DFT results

vdW-DF gives C15 YIr2 (-0.5% biaxial strain in the (001) plane) a density of states within about 0.2 eV of the Fermi level of 0.556 states/eV per atom.

DFT (PBE) predicts that InBSb2 (P-4m2) has a volume of 27 Å³/atom.

PET-OMat-S+D3(BJ) (machine-learned potential) predicts that monoclinic GeSi5N8 (Pm) has a volume of 11 Å³/atom.

PET-MAD-S 1.6 (machine-learned potential) predicts that trigonal SnGeSi4 (P3m1) (remark: without LO-TO splitting) has a highest zone-center phonon frequency of 483 cm-1.